Simulation summary

Within r²SCAN, an In atom (bonded to 5 O at 2.06 to 2.34 Å) in a-In$_2$O$_3$ (melt-quench model no. 4, without defects) (remark: such values missed their lab check, which had only other elements; a learned potential made the glass) is found to have a quadrupole coupling C_Q of ¹¹⁵In of -194 MHz and a field-gradient asymmetry η of 0.56.

Within HSE06 on r²SCAN geometries, an In atom (bonded to 6 O at 2.06 to 2.40 Å) in amorphous InGaZnO$_4$ with a low mass density of 5.53 g cm⁻³ (melt-quench model no. 6, without defects) (remark: such values missed their lab check, which had only other elements; a learned potential made the glass) is found to have a quadrupole coupling C_Q of ¹¹⁵In of 216 MHz.